{"compound": "θ-Al2O3", "space_group": "C2/m", "system": "interstitial H, net spin 1 μB at charge 0 and 0 μB at charge -1", "method": "HISS", "remark": "one charge is never the lowest (negative U); such values missed their lab check", "PL FWHM (0 K, hole capture, initial charge -1) [eV]": 0.94}
{"compound": "4H-silicon carbide", "system": "complex of a Si vacancy defect and B on the C site (Vac(Si)–B(C)), hexagonal (h) Si site and quasicubic (k) C site, spin moment 1 μB (q = 0) and 2 μB (q = -1), metastable at q = 0", "method": "DD-r2SCAN", "remark": "the same atoms are lower as another defect; may be a broken-symmetry spin state; from an extrapolated curve; such barriers missed their lab check, and real ones can be far lower", "classical hole trapping barrier from configuration-coordinate potential energy curves, defect charge -1 before capture [eV]": 1.02}
{"compound": "AlN(0001) surface with 3/4 of the topmost Al atoms terminated by NH2 and the remaining 1/4 by NH3", "system": "C atom (bonded to 3 H and C; one of 3 alike) of intact adsorbed AlEt3, θ = 1.00 nm⁻²", "method": "PBEsol ΔSCF on r2SCAN+rVV10 geometries", "remark": "its lab check passed, but had no case like this; the slab has an unscreened polarization field; the slab's own field lowers the top's lines by roughly 0.55 eV against the substrate's", "C 1s BE (vs. E_vac of the adsorbate-free surface, one-point calibration to experiment) [eV]": 288.24}
{"compound": "Nb3Al", "space_group": "Pm-3n", "system": "free-standing 0.98 nm thick (100) film, 7 atomic layers, both faces Al/Nb-terminated, 300 K, current along the less conductive in-plane <100> axis", "method": "r2SCAN", "remark": "not checked against measurements; magnetic here, unlike the bulk, perhaps spuriously; functionals differ widely on its moments", "ballistic conductance per width G/W at -0.2 eV relative to the Fermi level [G₀/nm]": 6.08, "ballistic conductance per width G/W at -0.1 eV relative to the Fermi level [G₀/nm]": 5.07, "ballistic conductance per width G/W at +0.1 eV relative to the Fermi level [G₀/nm]": 5.15, "ballistic conductance per width G/W at +0.2 eV relative to the Fermi level [G₀/nm]": 4.83}
{"compound": "thermal ALD of Ir on Ir(100) using Ir(acac)(CO)2 and HCOOH", "system": "doses: 10 Pa for 2 s then 100 Pa for 10 s, with 5 s purges, acac: acetylacetonate", "method": "a mean-field microkinetic model on rev-vdW-DF2 (worse than guessing on published processes)", "remark": "this model missed its lab check; the model has no sink for the precursor's carbon, so any that stays limits growth; self-limited growth, with solid C favoured", "net Ir GPC at 300 °C [atoms/nm²]": 1.5, "net Ir GPC at 400 °C [atoms/nm²]": 1.4}
{"compound": "W_Ru substitution at the CSL Σ7 (321)[-111] symmetric tilt boundary in RuAl (CsCl structure)", "system": "solute swapped for a Ru atom 2.7 Å from the plane of the boundary, one per 1.00 nm² of boundary area", "method": "r2SCAN", "remark": "not checked against measurements", "segregation energy E_seg (zero: solute substituting in bulk RuAl, negative: bound) [eV]": -0.33}
{"compound": "WSi2", "space_group": "I4/mmm", "system": "interstitial Si", "method": "r2SCAN", "remark": "not checked against measurements", "migration volume ΔVm along [001] [Å3]": 7.3, "ν* (Vineyard), ∥ c [THz]": 1.3, "modulus of the saddle-point imaginary phonon frequency for c-axis migration [THz]": 3.4}
{"compound": "monoclinic hafnium dioxide", "space_group": "#14", "system": "complex of interstitial H and Ti on the Hf site (H(i)–Ti(Hf)), total magnetic moment 0 μB for q = -1 and 1 μB for q = -2, metastable configuration at q = -2", "method": "HSE06 + one-dimensional multiphonon theory", "remark": "one charge is never the lowest (negative U); the pair isn't bound at some charges; such values missed their lab check badly, and real capture can be far faster", "electron capture cross section by direct multiphonon emission at 300 K for the defect in charge state -1 [cm²]": 6.3e-17, "electron capture cross section by direct multiphonon emission at 150 K for the defect in charge state -1 [cm²]": 1.7e-17, "electron capture cross section by direct multiphonon emission at 450 K for the defect in charge state -1 [cm²]": 1.1e-16, "direct multiphonon electron capture coefficient at 300 K for the defect in charge state -1 [cm³/s]": 5.9e-10, "activation energy of the electron capture cross-section near 300 K, charge state -1 [eV]": 0.04}
{"compound": "adsorbed CH3CH(CH3)NCHCH on Al-terminated Ni2Al3(10-11)", "method": "RPBE//rev-vdW-DF2", "remark": "the same calculation in rev-vdW-DF2 missed its lab check", "formation energy E_f with respect to gaseous CH4, NH3 and H2 [eV]": 4.38}
{"compound": "substitutional H on an O site in amorphous indium silicon oxide (In/Si = 14/1)", "method": "DD-PBE0", "remark": "a learned potential made the glass; not checked against measurements; leaves out levels buried in the valence band; some of its traps are shallow in r2SCAN, and may ionise in a larger cell", "standard deviation across sites of the occupied Kohn–Sham defect state energy, in the -1 charge state [eV]": 0.34}
{"compound": "the reaction NH3* → NH2* + H* on Rh(211) precovered with 1.7 (Cp) per nm²", "system": "1.78 nm² cell", "method": "r2SCAN+rVV10//rev-vdW-DF2", "remark": "not checked against measurements; the search may have missed a lower arrangement of the layer; the slab's lower magnetic state isn't used", "reaction energy at infinite separation of the adsorbed species [eV]": -0.59}
{"compound": "ordered In0.25Al0.75P", "space_group": "#215", "system": "Mg on the Al site (Mg(Al)), ordered phase of the alloy", "method": "HSE06 + a hydrogenic model with r2SCAN's band mass", "remark": "not converged with the cell's size; the host's gap may be too narrow; not checked against measurements", "E(0/−1) - E_VBM [eV]": 0.14, "E_CBM - E(0/−1) [eV]": 2.26}
{"compound": "Q³ α-cristobalite SiO2(101) surface (4.9 SiOH nm⁻²)", "system": "band of the O-H stretch of OH bonded to Si (one mode per cell) at the reacting site before the step O-SiH2I* + H2O → O-SiH2(OH)* + HI (earlier: SiH2I2 binds at O-H and loses I as HI), computational cell 1.6 nm² in area", "method": "PBEsol", "remark": "not checked against measurements", "per-cell infrared absorption intensity for light polarized normal to the surface [km/mol]": 37}
{"compound": "RhAl (rhodium aluminide)", "space_group": "#221", "system": "vacancy-mediated Nb diffusion, occupying the Al lattice site, associated with a missing Al atom", "method": "RPBE on r2SCAN geometries", "remark": "not checked against measurements; activation energies built on it missed their lab check", "migration barrier in all three dimensions [eV]": 2.74, "highest transition-state energy among the impurity hops, referenced to the ground-state impurity–vacancy complex [eV]": 2.74}
{"compound": "Si (silicon)", "system": "complex of interstitial Si and As on a lattice site (Si(i)–As(Si)), total magnetic moment 1 μB for q = +2 and 0 μB for q = +1, metastable configuration at q = +1", "method": "DD-r2SCAN", "remark": "one charge is never the lowest (negative U); it has rearranged away from the named sites; the pair isn't bound at some charges; such barriers missed their lab check, and real ones can be far lower", "Marcus electron-capture barrier, q = +2 [eV]": 0.31, "ΔEb for h⁺ capture (Marcus), initial charge state +1 [eV]": 0.01}
{"compound": "a-GaZnO (Ga:Zn = 2:1)", "system": "Ga atom (bonded to 4 O at 1.84 to 1.87 Å), undefected host, quenched structure no. 5", "method": "r2SCAN with semicore states", "remark": "such values missed their lab check; a learned potential made the glass", "NQCC C_Q for Ga-71 [MHz]": 11.9}
{"compound": "amorphous Ga-Zn oxide (Ga:Zn = 5:1)", "system": "Ga atom (neighbours O at 1.87, 1.87 and 1.95 Å; H at 1.57 Å; nearest metal Ga at 3.01 Å; 1.57 Å from the defect) at an O vacancy holding two H (charge +2; as one H on metal and a hydroxyl; the missing O was bonded to 2 Ga and 1 Zn; nearest metals Ga at 1.8 Å, Ga at 2.1 Å, Zn at 2.5 Å, Ga at 2.9 Å and Ga at 3.1 Å)", "method": "LAK on r2SCAN geometries", "remark": "such values missed their lab check; a learned potential made the glass", "NQCC C_Q for Ga-71 [MHz]": -21.3, "quadrupolar asymmetry": 0.72}
{"compound": "Cl adsorbed on Mo(100)", "system": "1.3 Cl/nm², most stable site", "method": "rev-vdW-DF2", "remark": "this method missed its lab check on pure metals", "chemisorption energy of Cl relative to HCl(g) − ½ H2(g), negative if exothermic [eV]": -2.29}
{"compound": "SiH3Cl* dissociation to SiH3* + Cl* on the Ni/Si termination of NiSi(111), Cl-precovered at 6.9 nm⁻²", "system": "slab area 1.16 × 10⁻¹⁴ cm² per cell", "method": "harmonic transition-state theory on rev-vdW-DF2", "remark": "this method missed its lab check on clean surfaces' barriers; the layer rearranges into a higher form than its reference, and a lower one may exist; the surface itself rearranges; DFT didn't follow the whole path", "log10 of the reverse rate constant in s⁻¹ at 300 °C, per site at unit coverages": -1.9}
{"compound": "gas-phase ion-pair formation e⁻ + InCl2(hmds) → InCl(hmds)⁺ + Cl⁻ + e⁻", "system": "hmds: bis(trimethylsilyl)amido", "method": "r2SCAN-D4//ωB97X-D3(BJ)", "remark": "not checked against measurements", "minimum energy thermochemically required for the reaction at 0 K [eV]": 6.90}
{"compound": "polar Pca2₁ HfO2 with cation-site fractions of 6.25% Al and 6.25% Nb", "system": "polar-phase (001) in-plane lattice, ε∥ = -2%, this phase in its lowest-energy epitaxial orientation, single quasirandom Hf28Al2Nb2O64 supercell", "method": "r2SCAN+rVV10", "remark": "not checked against measurements", "ΔE relative to the polar Pca2_1 film [meV per formula unit]": -13.5}
{"compound": "O interstitial in amorphous In-Ga-Zn-O (In:Ga:Zn = 3:2:1)", "system": "Fermi level at the conduction band edge, relative to ½O2", "method": "r2SCAN", "remark": "a learned potential made the glass; not checked against measurements, and a related check on crystals missed", "σ of the defect formation energy E^f over all sampled sites for q = -2 [eV]": 0.28}
{"compound": "isolated W adatom on Ru(0001) whose top layer contains Cr at a fraction of 1/4", "method": "r2SCAN+rVV10", "remark": "not checked against measurements; the added element's arrangement is assumed", "lowest hopping diffusion barrier [eV]": 1.216}
{"compound": "wurtzite GaN", "space_group": "P63mc", "system": "Cd on Ga's site next to a vacancy of N, in its lowest form at each charge", "method": "DD-r2SCAN", "remark": "not checked against measurements", "algebraically smallest eigenvalue of Pij, the elastic dipole tensor, in the +2 charge state with EF at the valence-band edge (positive if the crystal expands) [eV]": 14.6, "intermediate principal value of the elastic dipole tensor (positive = expansive) for charge state +2, Fermi level at the VBM [eV]": 19.7, "largest principal value of the elastic dipole tensor in charge state +2 with the Fermi level at the VBM (positive for lattice expansion) [eV]": 23.3}